When half-Heusler LuPdBi is calculated with r²SCAN+rVV10, the V/N is 24 Å³ per atom.